First-principles data

r2SCAN+D3(BJ) run on Bi4Se7S (space group Cm), -0.8% axial strain in the [010] direction finished: hole conductivity effective mass (directional harmonic mean) = 0.259 m_0, E_strained − E_unstrained = 0.359 meV/atom, uniaxial stress (+ tensile, − compressive) = -0.491 GPa
rev-vdW-DF2 run on La2GeI2 (space group R-3m) (remark: doubtful) finished: hole conductivity effective mass (directional harmonic mean) = 0.420 m_0
DFT-r2SCAN run on CdNaAsO4 (space group I-4), constrained to the NaZnAsO4 lattice (remark: doubtful) finished: hole conductivity effective mass (directional harmonic mean) = 2.535 m_0
DFT-PBEsol run on Al2YLaO6 (space group Imm2), pressurized to 3 GPa (remark: doubtful) finished: hole conductivity effective mass (directional harmonic mean) = 1.024 m_0
HLE17 run on In2SnF4 (space group I4/mmm) finished: hole conductivity effective mass (directional harmonic mean) = 1.377 m_0, median of the optical transition energies = 4.905 eV
DFT-PBEsol run on Cd4Mg2Se2S3Te (space group Cm) finished: hole conductivity effective mass (directional harmonic mean) = 0.374 m_0
PBEsol+D3(BJ) run on Xe (space group Im-3m) (remark: doubtful) finished: hole conductivity effective mass (directional harmonic mean) = 1.252 m_0
GLLB-SC run on Sr5N2SeS (space group Cm) finished: hole conductivity effective mass (directional harmonic mean) = 2.416 m_0
LAK run on Cu4Mg2SiGeS6Se2 (space group Cm), pressurized to 10 GPa finished: hole conductivity effective mass (directional harmonic mean) = 0.639 m_0
DFT-r2SCAN run on InYOSe2 (space group P4/nmm) (remark: doubtful) finished: hole conductivity effective mass (directional harmonic mean) = 0.564 m_0
rVV10 run on C12O12Ru4S4 (space group I-43m) (remark: doubtful) finished: hole conductivity effective mass (directional harmonic mean) = 6.100 m_0
DFT-r2SCAN run on Al4GaPAs4 (space group R3m) finished: hole conductivity effective mass (directional harmonic mean) = 0.260 m_0
mBJ run on 15R-SiC (space group R3m), -0.8% uniaxial strain along [1-100] finished: hole conductivity effective mass (directional harmonic mean) = 0.714 m_0; vs expt.: unstrained SiC (alpha, wurtzite, P63mc): hole mass = 1 m_e (300 K)
DFT-PBEsol run on PtNa2S2 (space group Immm), +1.6% uniaxial deformation along [010], cell otherwise fixed finished: hole conductivity effective mass (directional harmonic mean) = 1.105 m_0, E_strained − E_unstrained = 0.988 meV/atom, uniaxial stress (+ tensile, − compressive) = 1.215 GPa
DFT-r2SCAN run on AlScLu2O6 (space group C2/m), +3% uniaxial deformation along [010], cell otherwise fixed finished: hole conductivity effective mass (directional harmonic mean) = 1.398 m_0, E_strained − E_unstrained = 9.900 meV/atom, uniaxial stress (+ tensile, − compressive) = 9.205 GPa
DFT-r2SCAN run on Zn2Cd3STe4 (space group R3m) finished: hole conductivity effective mass (directional harmonic mean) = 0.248 m_0
DFT-r2SCAN run on Zn5CdSe4Te2 (space group P31m), (0001) plane strained biaxially by -0.8% finished: hole conductivity effective mass (directional harmonic mean) = 0.296 m_0, E_strained − E_unstrained = 1.354 meV/atom, mean in-plane normal stress in the tension-positive convention = -0.958 GPa
DFT-r2SCAN run on cubic MnKCl3, pressurized to 2 GPa finished: hole conductivity effective mass (directional harmonic mean) = 1.190 m_0, largest local magnetic moment (spin contribution) = 4.433 Bohr magnetons; vs expt.: MnKCl3 (α, Pnma) at ambient pressure: ordered moment = 4.6 μB (for Mn)
DFT-PBEsol run on GaAl5N5As (space group P1), (001) plane strained biaxially by -1.2% finished: hole conductivity effective mass (directional harmonic mean) = 0.739 m_0, E_strained − E_unstrained = 3.083 meV/atom, mean in-plane normal stress in the tension-positive convention = -3.420 GPa
r2SCAN+rVV10 run on MgAt2 (space group I-42d) (remark: doubtful) finished: hole conductivity effective mass (directional harmonic mean) = 0.839 m_0
r2SCAN+rVV10 run on C22H10Cl4N2 (space group P-1) (remark: doubtful) finished: hole conductivity effective mass (directional harmonic mean) = 2.866 m_0
HISS run on KLiMnO2 (space group C2/m), spins ferromagnetic (remark: doubtful) finished: hole conductivity effective mass (directional harmonic mean) = 1.456 m_0
DFT-r2SCAN run on Ca2Sr2Sb2Se (space group I4/mmm), constrained to the Ba2Ca2Sb2Se lattice finished: hole conductivity effective mass (directional harmonic mean) = 0.304 m_0
N12 run on C10H6Tl2F4N4 (space group C2/m) (remark: doubtful) finished: hole conductivity effective mass (directional harmonic mean) = 2.579 m_0
vdW-DF run on ZrPbSi2O7 (space group C2), constrained to the CaZrSi2O7 lattice (remark: doubtful) finished: hole conductivity effective mass (directional harmonic mean) = 1.814 m_0
WC run on TiSSe (space group I212121), +2% axial strain in the [010] direction finished: hole conductivity effective mass (directional harmonic mean) = 0.783 m_0
DFT-r2SCAN run on ScZn2PN4 (space group I-4) finished: hole conductivity effective mass (directional harmonic mean) = 1.393 m_0
DFT-r2SCAN run on Pb5Ge3O8 (space group I4mm) finished: hole conductivity effective mass (directional harmonic mean) = 1.535 m_0, median of the optical transition energies = 5.222 eV
PBEsol+D3(BJ) run on Ca4SbBr5 (space group C2/m), -1.5% axial strain in the [010] direction finished: hole conductivity effective mass (directional harmonic mean) = 0.521 m_0
TASK run on NbCsRb2O4 (space group I-42m), [001]–[100] shear strain: +4.5% (remark: doubtful) finished: hole conductivity effective mass (directional harmonic mean) = 7.238 m_0
GFN1-xTB (tight binding) run on AlB4N5 (space group Imm2) (remark: doubtful) finished: hole conductivity effective mass (directional harmonic mean) = 1.630 m_0
DFT-r2SCAN run on Cd4PbS3Se2 (space group C2/m) finished: hole conductivity effective mass (directional harmonic mean) = 0.405 m_0